Calculated properties

We ran r2SCAN+rVV10 on one H2O molecule in amorphous Hf2Si2O5N2 (at one cell's bottleneck, centred 1.69 Å from the nearest atom of the undisturbed glass, closest contact H to O 1.40 Å) (remark: not checked against measurements; a learned potential made the glass; bonds of the glass change; for the intact gas, which may also react with the glass; the gas reacts beyond the saddle; a lower path may be missing) and found that its barrier to permeation (highest point of the easiest path through the glass, relative to the free gas) is 2.75 eV, its barrier to diffusion (highest point of the easiest path through the glass, relative to the lowest site) is 4.59 eV and its zero-point correction to the barrier to permeation is 0.08 eV.
When one impact of a neutral 50 eV Ar atom on bare monoclinic HfO2(-111) (incident at 55° from the normal, on a line that passes 1.49 Å from O 0.6 Å below the top and 0.70 Å from Hf 0.9 Å below the top, slab at 0 K) is calculated with PBEsol on r2SCAN geometries (remark: not checked against measurements; one trajectory, not a mean), the lasting energy change (of the relaxed slab and whatever left it, at rest, over the untouched slab and the free projectile) is 2.26 eV.
We ran r2SCAN ΔSCF on Ge on Ga's site next to Sc on Ga's site in wurtzite GaN in P63mc (charge +1, atom: N with 1 Ge at 1.86 Å, 2 Ga at 1.97 to 1.98 Å and 1 Sc at 2.10 Å, 1.9 Å from the defect) (remark: such values missed their lab check) and found that its core-level N 1s binding-energy shift (relative to the perfect crystal) is 0.56 eV, its initial-state part of the N 1s shift (relative to the perfect crystal) is 0.50 eV and its final-state (screening) part of the N 1s shift (relative to the perfect crystal) is 0.06 eV.
When La_Zr-N_O in monoclinic zirconium(IV) oxide in P21/c (charge +1, spin 1/2, on the O site with 3 Zr at a mean 2.09 Å, about C1 symmetry, nucleus: La with 6 O at 2.24 to 2.44 Å and 1 N at 2.94 Å, part of the defect, 2.94 Å from the atom with the most spin) is calculated with DD-PBE0 on HSE06 geometries, the net spin on the atom (in its Voronoi cell) is 0.001 electrons.
We ran rev-vdW-DF2 on CoCl adsorbed on Si-terminated CoSi2(111) precovered with 3.6 N(CH3)2 per nm² (1.12 nm² cell) (remark: this method missed its lab check on clean surfaces) and found that its formation energy (against Co(s), HCl(g) and H2(g)) is -1.51 eV and its change in adsorption energy from the clean surface (positive if weaker) is -0.34 eV.
When gaseous AlH2(NCO) (name: dihydrido(isocyanato)aluminium) is calculated with binary-encounter-Bethe (BEB) theory on G0W0 levels//ωB97X-D3(BJ) (remark: not checked against measurements), the electron-impact ionization rate coefficient (Maxwellian electrons, kT = 2 eV) is 1.3e-16 m³/s, the electron-impact ionization rate coefficient (Maxwellian electrons, kT = 3 eV) is 1.3e-15 m³/s, the electron-impact ionization rate coefficient (Maxwellian electrons, kT = 5 eV) is 9.5e-15 m³/s and the electron-impact ionization rate coefficient (Maxwellian electrons, kT = 10 eV) is 5.4e-14 m³/s.
We ran PBEsol on HSE06 geometries on a Mn_Hf center in zircon-type hafnium(IV) silicate (charge +1, spin 2, about Cs symmetry, nucleus: Mn with 6 O at 1.89 to 2.10 Å, part of the defect and with the most spin) (remark: the ground state is unsure) and found that its net spin on the atom (in its Voronoi cell) is 2.813 electrons.
When an O atom (of a hydroxyl; neighbours Ga at 1.89 Å (which has 4 O), Ga at 1.97 Å (5 O); H at 0.984 Å; 0.98 Å from the defect) at interstitial H (charge +1; as a hydroxyl; nearest metals Ga at 2.3 Å, Ga at 2.4 Å, In at 2.8 Å, Ga at 2.9 Å and In at 3.0 Å) in amorphous In-Ga-Zn oxide (In:Ga:Zn = 1:2:1) is calculated with LAK with a full core hole on r2SCAN geometries (remark: such values missed their lab check; a learned potential made the glass; includes a lasting rearrangement of the glass), the shift of the onset of the O K-edge absorption (relative to the same atom without the defect) is 1.96 eV and the shift of the centroid of the O K-edge absorption (relative to the same atom without the defect) is 0.86 eV.
We ran DD-PBE0 on HSE06 geometries on a K_Al center in aluminium nitride (AlN) (charge +1, spin 3/2, about C3v symmetry, nucleus: Al with 4 N at 1.88 to 1.90 Å, 3.25 Å from the atom with the most spin, mean of 3 alike) (remark: a state with opposed spins is lower; the ground state is unsure; the isotropic part lacks core polarization) and found that its isotropic ²⁷Al hyperfine coupling a is 0.43 MHz and its axial ²⁷Al hyperfine coupling b (A∥ = a + 2b) is 0.27 MHz.
We ran HSE06 on a Sn_Se center in alpha-germanium(II) selenide (atoms exchanged with reservoirs of the pure elements) (remark: not checked against measurements) and found that its formation energy with Fermi level at valence band top (charge +4) is 1.16 eV and its formation energy with Fermi level at valence band top (charge +2) is 1.52 eV.
When Be on Ga's site next to Sn on Ga's site in zinc-blende GaAs in F-43m (in its lowest form at each charge) is calculated with r²SCAN, the relaxation volume (charge 0) is -1.3 Å³, the slope of the formation energy with tensile biaxial strain in the (001) plane (charge 0, minimum over orientations) is 6 meV/%, the slope of the formation energy with tensile biaxial strain in the (001) plane (charge 0, maximum over orientations) is 8 meV/% and the slope of the formation energy with tensile strain under uniaxial stress along [110] (charge 0) is 3 meV/%.
We ran RPBE//r2SCAN+rVV10 on the reaction Ga* + 3 F* + THF(g) → Ga vacancy + GaF3(THF)(g) at a top Ga atom (originally bonded to 5 F) on GaF3(01-12) at its fivefold site (2.01 nm² cell) (remark: not checked against measurements) and found that its overall reaction energy per atom removed is 1.40 eV.
When the band of the Ge-H stretch of GeH bonded to three Ge (4 modes per cell) at the reacting site after the step S-H* + HfCl4 → S-HfCl3* + HCl on SH/H-terminated Ge(100)-(2×1) (one of each per dimer, all SH on the same side of the dimer row) (A_cell = 1.3 nm²) is calculated with GGA-PBEsol (remark: the product may have lower forms), the mean length of the stretching bonds is 1.542 Å.
We ran GGA-PBEsol on Cr segregant at the N-terminated Cu(111)/WC-type TaN(0001) coincidence interface (Γ = 1/0.66 atoms/nm², 4:3 interface supercell, twisted by 30°, TaN lattice strained -0.6% and -0.6%) (remark: the same calculation in r2SCAN missed its lab check; an idealized interface, with no sites tried inside the TaN; the two sides sheared, so it depends on the coverage; the fracture surfaces are metastable) and found that its Rice-Wang change in the work of separation per solute atom (negative if embrittling) (solute on the Cu fracture surface) is 1.58 eV.
When gaseous RuMeCl2 (name: dichloro(methyl)ruthenium) is calculated with G0W0@ωB97X-D3(BJ)//ωB97X-D3(BJ) (remark: not checked against measurements), the binding energy of occupied level 19 (counted from the highest, with levels of like energy grouped) is 22.8 eV, the binding energy of occupied level 20 (counted from the highest, with levels of like energy grouped) is 24.4 eV and the binding energy of occupied level 21 (counted from the highest, with levels of like energy grouped) is 24.9 eV.
When tungsten thermal ALD on the W(110) surface by alternating WO2Cl2 and N2H4 pulses (doses: 10 Pa for 2 s then 100 Pa for 10 s, with 5 s purges) is calculated with a mean-field microkinetic model on optB88-vdW//rev-vdW-DF2 (worse than guessing on published processes) (remark: this model missed its lab check; saturation is unsure, as dense layers rebuild the surface; no growth of W, with solid W17O47 favoured; that may be false, as this functional puts deposition too far uphill), the net W growth per cycle (400 °C) is 0.00 atoms/nm².
When an O atom (of a hydroxyl; neighbours Ga at 1.89 Å (which has 5 O), Zn at 1.95 Å (4 O); H at 0.985 Å; 0.99 Å from the defect) at interstitial H (charge -1; as a hydroxyl; nearest metals Zn at 2.4 Å, Zn at 2.5 Å, Ga at 2.5 Å, In at 2.8 Å and Ga at 3.0 Å) in amorphous In-Ga-Zn oxide (In:Ga:Zn = 2:1:3) is calculated with HSE06 on r2SCAN geometries (remark: such values missed their lab check; a learned potential made the glass; metals trap two of the electrons, and in HSE06 such forms are almost never as stable as charge +1; includes a lasting rearrangement of the glass), the quadrupole coupling C_Q of ¹⁷O is 6.06 MHz and the field-gradient asymmetry η is 0.76.
We ran ωB97M-V/SMD//B3LYP-D4 on acid-promoted Hf-O bond hydrolysis of Hf(OSiH3)2(OH)-OSiH3 by H3O⁺ in aqueous solution (cluster model of Hf silicate) (3 additional explicit water molecules, 1 M etchant, hydrolysis) (remark: this method missed its lab check; the metal has fewer neighbors than in many solids, so may react far more easily than its film; the metal may hold too few waters; ωB97M-V's barriers on metals are below measured ones; forms with a further bridge, which can be much lower, were left out) and found that its Gibbs energy barrier at 25 °C (largest rise from the reactants or any minimum reached first) is 56.3 kJ/mol and its log10 of the Eyring rate per bond in s⁻¹ (25 °C, 1 mol/L of etchant) is 2.9.
When the band of the Si-Cl stretch of Cl bonded to Si (2 modes per cell) at the reacting site after the step SiH2Cl2(g) → SiH2Cl* + Cl* (at two neighbouring top atoms (bare Si and bare Si)) on (111)-oriented silicon with hydrogen surface termination outside the reaction site (A_cell = 1.2 nm²) is calculated with GGA-PBEsol (remark: not checked against measurements; the product may have lower forms), the infrared intensity (per cell, field normal to the surface) is 26 km/mol.
We ran r2SCAN+rVV10 on a surface O atom (bonded to Si, and to Fe of the adsorbate; 0.4 Å below the adsorbate-free surface's top heavy atom) beside the adsorbed product of the step O-Fe(C5H5)* + H2S → O-Fe(SH)* + CpH (earlier: FeCp2 binds at O-H and loses Cp as CpH) on α-cristobalite SiO2(101) with 4.9 single silanols per nm² (coverage 0.61 per nm²) (remark: the product may have lower forms) and found that its bond length O-Si is 1.60 Å and its bond length O-Fe (to the adsorbate) is 1.82 Å.
We ran r²SCAN on interstitial gallium diffusion in columbium carbide (NbC) in Fm-3m (remark: not checked against measurements) and found that its migration barrier (in all three dimensions) is 2.55 eV, its solution energy at the highest saddle (against bulk Ga) is 10.11 eV, its energy of the true interstitial above the lowest form, where it takes a host atom's site is 0.22 eV and its migration barrier as a true interstitial, never resting on a host atom's site is 2.33 eV.
When interstitial O in amorphous In2O3 (at a site where it rests at charge 0 as a peroxide ion, with O bonded to In at 2.21 Å, In at 2.42 Å, and O bonded to In at 2.25 Å, In at 2.32 Å, In at 2.56 Å, Fermi level at the conduction band minimum, against ½O2) is calculated with HSE06 (remark: a learned potential made the glass; not checked against measurements, and a related check on crystals missed; one site in one model), the formation energy (charge 0) is 0.90 eV and the formation energy (charge -2) is -0.77 eV.
When the intermediate in the aqueous oxidation of the Si-Si bond of SiH(NH2)2-SiH3 (a cluster model of silicon-rich nitride) by H2O2 (3 further explicit waters, etchant at 1 mol/L, multistep oxidation; at this point: adduct) is calculated with ωB97M-V/SMD//B3LYP-D4, the Si-Si Wiberg bond order (bond to the leaving group) is 0.92, the intrinsic atomic orbital charge on the central Si is 1.10 e, the intrinsic atomic orbital charge on the leaving Si is 0.31 e and the Si-O Wiberg bond order (new bond) is 0.51.
When *CO2 → *CO + *O over Rh(100) is calculated with rev-vdW-DF2 (remark: this method missed its lab check), the activation barrier from the adsorbed reactant is 0.27 eV and the energy of the transition state relative to the gas-phase reactant is -0.17 eV.
We ran r2SCAN+rVV10 on the IrO2/o-Hf0.5Zr0.5O2/IrO2 stack in short circuit ((001)-oriented Pca2_1 film, O-terminated (100) electrodes) (8 cation planes thick, ordered alloy, rutile IrO2 strained to fit the film, abrupt single-domain model, polarization counted from cubic fluorite, with 1/2 N added for each outermost cation at its top interface, polarized toward the top interface, at the interface that the polarization points toward) (remark: not checked against measurements; the film reconstructed here) and found that its areal density of contacts from the film's O to the electrode's Ir is 6.3 per nm², its shortest length of contacts from the film's O to the electrode's Ir is 1.98 Å, its mean length of contacts from the film's O to the electrode's Ir is 2.01 Å, its areal density of contacts from the film's Zr to the electrode's O is 5.0 per nm², its shortest length of contacts from the film's Zr to the electrode's O is 2.14 Å and its mean length of contacts from the film's Zr to the electrode's O is 2.45 Å.
When an O_i center in hafnium zirconate (HfZrO4) in Pc (total magnetic moment 1 μB for q = +1 and 0 μB for q = 0) is calculated with r²SCAN (remark: one charge is never the lowest (negative U)), the mass-weighted displacement ΔQ between the charge states (+1/0) is 2.34 amu^½ Å and the largest displacement of an atom between the charge states (+1/0) is 0.20 Å.
We ran r2SCAN+rVV10 on rev-vdW-DF2 geometries on an ordered monolayer of the carboxylic acid C13H23F3O2 (R-COOH → RCOO* + ½ H2, R = 12,12,12-trifluorododecyl) on bare (0001)-oriented cobalt surface (molecular coverage 4.76 nm⁻², 1 per periodic cell) (remark: not checked against measurements; uncertain by about 0.2 μB) and found that its change in the ferromagnetic slab's spin moment on coating is 0.2 μB per molecule.
We ran r²SCAN on P migration by the interstitial mechanism in WSi2 in I4/mmm (on the way P takes a site of Si and pushes that atom out, at the highest saddle for diffusion along [001], P next to 2 Si and 2 W) and found that its Bader charge of P is -1.35 e and its Bader volume of P is 14.8 Å³.
We ran RPBE-D3//r2SCAN+rVV10 on N2 on anatase TiO2(101) with a fluorinated surface of 5.2 terminal F and 5.2 bridging F per nm² (non-dissociative adsorption, θ = 0.86 nm⁻²) (remark: not checked against measurements) and found that its adsorption energy (negative if bound) is -0.13 eV.
We ran LC-ωPBE-D3(BJ)/SMD//B3LYP-D4 with no outer waters and a literature proton hydration energy on the aqueous equilibrium [Zr(C6H6O7)(H2O)5]²⁺ ⇌ [Zr(C6H5O7)(H2O)5]⁺ + H⁺ (ligand, in any protonation state: citrate) (remark: the same calculation in ωB97M-V/SMD missed its lab check; the method's mean absolute error on like measurements is 4.1 log units) and found that its pKa at 25 °C is -1.8.
When a Ga atom (bonded to 5 O; to 4 O without the defect; 3.86 Å from the defect) at an O vacancy holding one H (charge -1; as H on metal; the missing O was bonded to 3 Ga; nearest metals Ga at 1.5 Å, Ga at 2.1 Å, Ga at 2.4 Å, Ga at 3.7 Å and Ga at 3.8 Å) in a-In–Ga–Zn–O with cation ratio In:Ga:Zn = 1:4:1 is calculated with HSE06 on r2SCAN geometries (remark: such values missed their lab check; a learned potential made the glass; metals trap two of the electrons, and in HSE06 such forms are almost never as stable as charge +1; the sign means little, as η is near 1), the quadrupole coupling C_Q of ⁷¹Ga is -17.6 MHz.
We ran HSE06 on Hg on Ge's site in rutile GeO2 in P42/mnm (in its lowest form at each charge) (remark: the supercell may bias an open shell's anisotropy; not checked against measurements) and found that its change in formation energy at a hydrostatic volume change of -1.5% (charge 0) is 264 meV, its change in formation energy at a hydrostatic volume change of +1.5% (charge 0) is -254 meV, its change in formation energy at -2% biaxial strain in the (001) plane (charge 0) is 369 meV, its change in formation energy at +2% biaxial strain in the (001) plane (charge 0) is -282 meV, its change in formation energy at -1% strain under uniaxial stress along [100] (charge 0) is 41 meV and its change in formation energy at +1% strain under uniaxial stress along [100] (charge 0) is -48 meV.